DFT results

With r²SCAN+rVV10, we obtain for the reaction Si-H* + AlH3(NMe3) → Si-AlH2(NMe3)* + H2 (ligand exchange on a hydrogen-ended surface) on (2×1) dimer reconstruction of silicon (100) bearing one chemisorbed hydrogen atom on each dimer atom (1.18 nm² surface cell) a dTS(H-H) for the new bond of 0.95 Å, a saddle-point distance R(Al···Si) of the bond formed in the reaction of 2.71 Å, a saddle-point distance R(Si···H) of the bond broken in the reaction of 2.05 Å, a saddle-point distance R(Al···H) of the bond broken in the reaction of 1.80 Å and an imaginary wavenumber of the transition state (lower limit) of 660 cm-1.